Simulation summary

- Ar + I system (two neutral atoms in free space), lowest-energy electronic solution found, vs. two non-interacting atoms: scalar-relativistic PBE0 (remark: not checked against measurements) interaction energy (0.6 Å apart) 998.4 eV, interaction energy (0.7 Å apart) 601.4 eV, interaction energy (0.8 Å apart) 385.4 eV, interaction energy (0.9 Å apart) 259.0 eV, interaction energy (1 Å apart) 178.6 eV, interaction energy (1.1 Å apart) 124.4 eV
- bare (110) face of molybdenum, reaction Ru(EtCp)2 → Ru(EtCp)* + EtCp* (Ru(EtCp)2 = bis(ethylcyclopentadienyl)ruthenium) at a full inhibitor layer of butanal (bound by butanal → C4H7O* + ½ H2; 5.9 per nm²), less one molecule per cell,, slab cell with a surface area of 1.54 nm²: optB88-vdW//r2SCAN+rVV10 (remark: not checked against measurements; from a constrained structure, not a true saddle; the inhibitors move aside, over an unknown barrier) transition-state energy (relative to the separated reactants) 6.21 eV, activation barrier (from the adsorbed state) 7.11 eV, shift of the transition-state energy by the inhibitor (inhibited less uninhibited surface, each at its best site) 8.38 eV
- AlSb, Cu_Al center, charge state -2: DFT (r2SCAN) distance from Cu to Sb (the 4 nearest Sb) 2.54 Å, stretching force constant between Cu and Sb (the 4 nearest Sb) 3.8 eV/Å²
- gas-phase reaction CF3OH⁻ (weakly bound complex) → CF2OH⁻ + F, parent molecule: trifluoromethanol: ωB97M-V//ωB97X-D3(BJ) (remark: not checked against measurements) dissociation energy at 0 K 4.70 eV
- outward diffusion of O at the Al-terminated γ-TiAl(110) surface, indices of the four-atom cell, 1.5 O atoms/nm², from its most stable site 2.15 to 5 Å deep to that up to 2.15 Å deep: BEEF-vdW on rescaled rev-vdW-DF2 geometries (remark: not checked against measurements) overall barrier (without zero-point energy) 1.14 eV
- zircon-type ZrSiO4, Gd_Si center: r2SCAN with HSE06 band edges + a polaron self-interaction correction (remark: such peaks were too low in GaN; this method missed its lab check on levels) emission peak if radiative (electron capture at charge 0) 2.87 eV
- gas-phase SnHI fragmenting into SnI and atomic hydrogen: PBE0-D3(BJ)//ωB97X-D3(BJ) (remark: not checked against measurements) bond dissociation energy at 0 K 2.38 eV
- amorphous oxide of Ga and Zn in the atomic ratio 1:5, Zn atom (bonded to 4 O at 1.92 to 2.10 Å), quenched, defect-free, sample ID 2: LAK on r2SCAN geometries (remark: such values missed their lab check; a learned potential made the glass) quadrupole coupling C_Q of ⁶⁷Zn 23.9 MHz
- adsorbate-free Ge(001)-(2×1), reaction N (adatom) + Ge (top layer) → N (top layer) + Ge (adatom) (an adatom's exchange into the top layer), lateral cell area of 2.56 nm²: r2SCAN+rVV10 (remark: not checked against measurements; its electronic state is in doubt) reaction energy (to the product, at the best site found) -0.06 eV
- bare Ir(111), surface Ir atom (bonded to 9 Ir, and to Cl and Al of the adsorbate; 0.1 Å above the adsorbate-free surface's top heavy atom) beside intact adsorbed AlMeCl2, coverage 0.98 per nm²: r2SCAN ΔSCF on r2SCAN+rVV10 geometries (remark: its lab check passed, but had no case like this) core-level Ir 4f7/2 binding energy (from the Fermi level, calibrated to one measured line) 60.57 eV, core-level Ir 4f7/2 binding-energy shift (relative to the substrate's own line) -0.24 eV, initial-state part of the Ir 4f7/2 shift (relative to the substrate's own line) -0.26 eV, final-state (screening) part of the Ir 4f7/2 shift (relative to the substrate's own line) 0.02 eV
- zinc-blende GaP (F-43m), Ta on Ga's site, neutral, 2 unpaired electrons, 1e20 defects/cm³, 300 K, relaxation-time approximation: r2SCAN + T-matrix and Boltzmann transport (remark: this method missed its lab check; leaves out scattering by the defect's spin or reorientation) phonon frequency (below which 50% of the heat is carried) 1.4 THz, phonon mean free path (below which 50% of the heat is carried) 440 nm
- NiAl (Pm-3m), [111] tensile test at a constant confining pressure of 4 GPa, other stresses relaxed, stress and strain measured from the hydrostatically compressed state: DFT (r2SCAN) (remark: not checked against measurements; approximate; only a few wavevectors were tested) true stress at the first instability (by a soft phonon) 25.5 GPa, engineering tensile strain at the first instability 13.6 %
- initially bare α-Al2O3(0001), after replacing 5.1 O per nm² by 2 Br each, 1.37 nm² cell: r2SCAN+rVV10 (remark: a rebuilt layer, which a real surface needn't reach) mean Bader charge before the modification (lifted surface Al bonded to 3 Br of the added atoms) 2.55 e, mean Bader charge after the modification (lifted surface Al bonded to 3 Br of the added atoms) 2.44 e, mean length of the intact back bonds to O before the modification (lifted surface Al bonded to 3 Br of the added atoms) 1.687 Å, mean length of the intact back bonds to O after the modification (lifted surface Al bonded to 3 Br of the added atoms) 1.758 Å
- α-quartz SiO2 (P3_221), V_Si-Li_i complex, charge-state-specific ground-state geometry: hybrid DFT (HSE06) (remark: the supercell may bias an open shell's anisotropy; not checked against measurements) slope of the formation energy with tensile biaxial strain in the (001) plane (charge -2, Fermi level at the valence band top) -99 meV/%, slope of the formation energy with tensile strain under uniaxial stress along [100] (charge -2, Fermi level at the valence band top, minimum over orientations) -88 meV/%, slope of the formation energy with tensile strain under uniaxial stress along [100] (charge -2, Fermi level at the valence band top, maximum over orientations) -6 meV/%
- a-In–Ga–Zn–O with cation ratio In:Ga:Zn = 2:1:3, In atom (bonded to 5 O; 3.13 Å from the defect) at an O vacancy holding one H (charge +1; as H on metal; the missing O was bonded to 1 In and 2 Zn; nearest metals Zn at 2.0 Å, Zn at 2.2 Å, In at 2.5 Å, Zn at 3.0 Å and In at 3.1 Å): DFT (r2SCAN) (remark: not checked against measurements; a learned potential made the glass; without the cell's charged background, about 0.2 eV higher per unit of positive charge; with the core hole its sign may differ) initial-state In 1s binding-energy shift (relative to its element's mean in the defect-free film) 0.19 eV, initial-state In 1s binding-energy shift (relative to the same atom without the defect) 0.10 eV
- 4H-SiC, W_Si center, 4H polytype, charge -1, spin 3/2, on the hexagonal site of Si, about C3v symmetry, nucleus: Si with 4 C at 1.85 to 1.90 Å, 3.05 Å from the atom with the most spin, mean of 3 alike: hybrid DFT (HSE06) (remark: the isotropic part lacks core polarization) isotropic ²⁹Si hyperfine coupling a -23.6 MHz, axial ²⁹Si hyperfine coupling b (A∥ = a + 2b) 0.68 MHz
- amorphous oxide of In and Ga in the atomic ratio 1:5, O atom (bonded to 3 Ga; 3.68 Å from the defect) at interstitial H (charge -1; as a hydroxyl; nearest metals Ga at 2.5 Å, Ga at 2.5 Å, Ga at 2.7 Å, Ga at 3.0 Å and Ga at 3.1 Å): LAK on r2SCAN geometries (remark: such values missed their lab check; a learned potential made the glass; metals trap two of the electrons, and in HSE06 such forms are almost never as stable as charge +1; includes a lasting rearrangement of the glass) quadrupole coupling C_Q of ¹⁷O 4.06 MHz
- gaseous GeH3⁻, singlet, anion of: germyl radical: ωB97X-D3(BJ) Ge-H distance (center to ligand) 1.608 Å, H-Ge-H angle 94 degrees
- a-In–Ga–Zn–O with cation ratio In:Ga:Zn = 4:2:3, O atom (bonded to 1 Ga and 2 Zn; to 1 In, 1 Ga and 2 Zn without the defect; 2.74 Å from the defect) at an O vacancy (charge +2; the missing O was bonded to 1 In, 1 Ga and 2 Zn; nearest metals Zn at 2.3 Å, Zn at 2.3 Å, Ga at 2.9 Å, Ga at 3.2 Å and In at 3.7 Å): HSE06 on r2SCAN geometries (remark: such values missed their lab check; a learned potential made the glass; includes a lasting rearrangement of the glass) quadrupole coupling C_Q of ¹⁷O 5.05 MHz
- [CeF4(H2O)4] species in an aqueous medium, singlet complex with a dodecahedral structure: B3LYP-D4/C-PCM with 12 explicit outer waters mean bond length from Ce to F 2.175 Å, mean bond length from Ce to water 2.564 Å, number of hydrogen bonds donated to the outer waters 7, number of hydrogen bonds accepted from the outer waters 7
- Si2ON2 (Cmc2_1), Zn_i center: DFT (r2SCAN) (remark: the spin is unsure; a lower state may be missing) unpaired electrons (charge +2) 0.0, unpaired electrons (charge +1) 1, unpaired electrons (charge 0) 0.0, unpaired electrons (charge -2) 0.0, local moment on the Zn atom (charge +1, in its PAW sphere) 0.41 μB
- unsupported (001) nanosheet comprising 6 cationic layers of m-HfO2 (P21/c), 2×1 cell, bare, doped with 1 Si for Hf per 53 Å² cell, dopants in the middle layers: LDA on r2SCAN+rVV10 geometries (remark: not checked against measurements) solution energy (taking up α-cristobalite and giving off monoclinic HfO2) 1.493 eV per Si, magnitude of the change on doping in the vacuum-level step 0.11 eV
- adsorbate-free rutile SnO2(110), etch step CH3F(g) → CH3 (on 1 O) + F (on 1 Sn) (CH3F breaking its C-F bond), 1.29 nm² slab model: r2SCAN+rVV10 (remark: sensitive to the slab's thickness) zero-point correction to the activation barrier (from the adsorbed state) -0.06 eV, zero-point correction to the transition-state energy (relative to the separated reactants) -0.03 eV, zero-point correction to the adsorption energy before reaction 0.03 eV, zero-point correction to the reaction energy (from the separated reactants to the product) 0.06 eV
- corundum-type Ga2O3, Cr_Ga center: hybrid DFT (HSE06) (remark: this method missed its lab check) highest stable charge 3 e, lowest stable charge 0.00 e